Simulation summary

VMo2NbSe8 (P-6m2), neutral H interstitial, 36-atom cell | rVV10 | electronic DOS in a window of about ±0.4 eV centered on the Fermi energy 0.346 states/eV per atom | spin polarization P close to the Fermi level -2.19 % | total magnetic moment per cell 1.491 μ_B | maximum atom-resolved spin moment 0.424 μ_B